rVV10 predicts that ordered MoS$_{1.5}$Te$_{0.5}$ (C2/m, no. 12) (remark: without LO-TO splitting) has a highest-frequency Γ mode without LO–TO splitting of 417 cm^-1.
MACE-MPA-0 (machine-learned potential) gives Co3 Cu1 Ni3 (P6$_3$/m, no. 176) (remark: without LO-TO splitting) a highest-frequency Γ mode without LO–TO splitting of 272 cm^-1.
PET-MAD-S 1.6 (machine-learned potential) predicts that As2 Au1 Cs3 K2 (R$\bar{3}$m, no. 166) (remark: without LO-TO splitting) has a highest-frequency Γ mode without LO–TO splitting of 190 cm^-1.
PET-OMat-S (machine-learned potential) gives Rh4 Sc5 Zr1 (P4/mmm, no. 123) (remark: without LO-TO splitting) a highest-frequency Γ mode without LO–TO splitting of 331 cm^-1.